{"formula": "Be6B2O9", "sg": "P1", "xc": "r2SCAN", "energy of formation [eV per atom]": -2.83}
{"formula": "Ca3MnAsF5", "sg": "P4/nmm", "xc": "r2SCAN+U", "energy of formation [eV per atom]": -3.39}
{"formula": "NaRh4As2Te", "sg": "P4/mmm", "xc": "r2SCAN", "energy of formation [eV per atom]": -0.46}
{"formula": "K10Pd5Cl24", "sg": "P4mm", "xc": "HSEsol", "energy of formation [eV per atom]": -1.42}
{"formula": "NaVReO6", "sg": "F-43m", "xc": "PBE", "energy of formation [eV per atom]": -1.94}
{"formula": "α-germanium telluride", "experiment": "formation enthalpy = -33.5 kJ/mol, or -0.174 eV/atom", "xc": "r2SCANh", "energy of formation [eV per atom]": -0.02}
{"formula": "Tl2Hg3Se4", "sg": "C2/c", "xc": "r2SCAN", "energy of formation [eV per atom]": -0.34}
{"formula": "Rb2MgH4", "sg": "Pnma", "xc": "r2SCAN", "energy of formation [eV per atom]": -0.30}
{"formula": "CuRhTeSe3", "sg": "Pc", "xc": "r2SCAN", "energy of formation [eV per atom]": -0.32}
{"formula": "Co2P (dicobalt phosphide)", "sg": "P4/nmm", "experiment": "Co2P (Pnma): formation enthalpy = -196 kJ/mol (298 K)", "xc": "r2SCAN", "energy of formation [eV per atom]": -0.36}
{"formula": "RbFeF4", "sg": "P4/mbm", "xc": "r2SCAN", "energy of formation [eV per atom]": -2.82}
{"formula": "TiO (titanium monoxide)", "sg": "Pm-3m", "experiment": "TiO (phase not stated): formation enthalpy = -518.7 kJ/mol (298 K)", "xc": "PBE", "energy of formation [eV per atom]": -2.45}